Simulation summary

With rev-vdW-DF2, we obtain for the band of the antisymmetric C-H stretch of CH3 bonded to Si (6 modes per cell) at the reacting site before the step O-SiMe3* + ZrCp(NMe2)3 → O-Zr(C5H5)(NMe2)2* + SiMe3(NMe2) (earlier: SiMe3(NMe2) binds at O-H and loses NMe2 as HNMe2) on α-cristobalite SiO2(101) with 4.9 single silanols per nm² (1.6 nm² cell) a mean length of the stretching bonds of 1.103 Å.